{"compound": "Y3ZnGa2", "space_group": "P-3m1", "system": "(10-10) face, 4.3 Å film", "method": "HSE06", "remark": "doubtful", "N(E) within ~0.2 eV of EF [states/eV per atom]": 0.620}